Simulation summary

Ru2RhCoAl4 in R3m, #160, (11-20) surface, thickness t = 6.2 Å; WC; computed band gap 0.00 eV
Mo2SeTe3 in P2/m, #10, ultrathin sheet, 1L; rVV10; computed smallest direct gap 1.090 eV
RhAgTe4 in P2/m, #10, cadmium at the silver position, site fraction 1/4; PBEsol; density of states within about 0.4 eV of the Fermi level 0.430 states/eV per atom
SrPdBi2O6 in R3, Te substituting for Bi (site 2 of 2), 1 in 8; r²SCAN; net spin moment of the cell 1 μB; largest spin moment on one atom 0.666 μB
La5Si2Te in Fmmm, #69, neutral lanthanum vacancy defect (site 2 of 3), 32-atom supercell; SCAN+rVV10; density of states within about 0.4 eV of the Fermi level 0.947 states/eV per atom
Y3ZrO in R-3m, Ti substituting for Zr, 1 in 7; r²SCAN; substitution energy -0.54 eV
MnCoPt2Ni2 in P2/m, (001) surface, 12.7 Å film; r2SCAN+rVV10; work function 4.93 eV
TiV5S6 in P-31m; PET-OMat-S (machine-learned potential); bulk modulus 153 GPa
In7N2PAs4 in Imm2, #44, neutral antisite phosphorus on the indium sublattice (site 5 of 7), pure-element reservoirs, 28-atom supercell; r²SCAN; formation energy 0.82 eV
MgCuSb in Cmc21, #36, bismuth at the antimony position, site fraction 1/8; r²SCAN; lattice constant a 4.353 Å; lattice constant b 7.532 Å; lattice constant c 7.218 Å; mean distance from the doped site to its 10 nearest neighbours 2.965 Å; change in volume per atom 1.062 %
Pt3Cu4 in R3, #146; PBEsol; density of states within about 0.4 eV of the Fermi level 0.692 states/eV per atom
Cd3Zn2Se2Te3 in Imm2, #44, (100) surface, thickness t = 4.3 Å; optB88-vdW (remark: doubtful: it includes the strain energy of another functional's geometry); surface energy 0.32 J/m2
MgSc3Au2 in P4/mmm, #123; HSE06; density of states within about 0.2 eV of the Fermi level 0.561 states/eV per atom
BaCa3Se4 in P4/mmm, #123, (110) surface, thickness t = 9.2 Å; HSE06; computed smallest direct gap 2.995 eV
CrN2 in P-6m2, (11-20) surface, 5.4 Å film; PBEsol; work function 3.55 eV
MgSc5Pt4 in P4/mmm; PBEsol; density of states within about 0.4 eV of the Fermi level 0.731 states/eV per atom
AgZn4In in F-43m, #216, neutral indium vacancy defect, pure-element reservoirs, 24-atom supercell; HSE06 (remark: doubtful: it includes the strain energy of another functional's geometry); formation energy -0.10 eV
Ba2PtPd in P21/m, #11, (010) surface, thickness t = 4.6 Å; PBEsol; surface energy 0.53 J/m2
Ba8ZnGa2 in C2/m, (010) surface, 8.6 Å film; HSE06; computed band gap 0.00 eV
La8RuIrPt2 in P2/m, #10, silver at the platinum position, site fraction 1/8; PBEsol; lattice constant a 6.686 Å; lattice constant b 8.487 Å; lattice constant c 6.831 Å; mean distance from the doped site to its 6 nearest neighbours 3.053 Å; change in volume per atom 0.087 %
C3N2H4I in C2/m, #12, ultrathin sheet, 1L; LDA; hole mass (harmonic mean over directions) 8.890 m_e
ZnS (zinc sulphide) in P3m1, #156, selenium at the zinc position (site 1 of 8), site fraction 1/24; r²SCAN; substitution energy 4.07 eV
Mg2GeO4 (magnesium orthogermanate) in R-3, #148; PBEsol; highest zone-centre vibration of the computed cell 798.6 cm⁻¹
Cs3RbCd2Pb2 in Pm, #6, tin at the lead position (site 2 of 2), site fraction 1/8; HSE06; substitution energy -0.07 eV
YLuO3 in R3c; PBEsol; formation energy -3.59 eV/atom
Ta3NbP4 in Imm2, #44, (100) surface, thickness t = 8.2 Å; LDA; work function 4.20 eV
TiCoSn in P63/mmc, neutral Ti-on-Co antisite, 36-atom cell; mBEEF; density of states within about 0.4 eV of the Fermi level 0.821 states/eV per atom
Zr6Mn7 in R-3m, #166, (10-11) surface, thickness t = 12.5 Å; PBEsol; surface energy 2.46 J/m2
FePt8, (100) film, about 8 Å thick ({110} on the underlying cubic axes), with Pd for the outermost Pt; PBEsol; net magnetic moment 0.58 μB/atom
InGaAlAsSb2 in P1, #1; PBEsol; median energy of the optical transitions 3.065 eV; energy of mixing from Ga2AlAsSb2 and In2AlAsSb2 in the Cm structure -4.802 meV/atom
NbWCrMn in F-43m, neutral W vacancy, 32-atom cell, from the pure elements; SOGGA; formation energy 4.15 eV
Ti4Pt3 in R-3, #148, hafnium at the titanium position (site 2 of 3), site fraction 1/16; HSE06; substitution energy 0.27 eV